First-principles data

formula & space group & system & method & result \\
\hline
Sb & - & (0001)-oriented slab, approx. thickness 15 Å, Bi instead of the outermost Sb & PBEsol & E_vac − E_F 3.71 eV \\
monoclinic Hf₆NbVN₈ & P2/m & - & PBEsol & enthalpy of formation -1.77 eV atom⁻¹ \\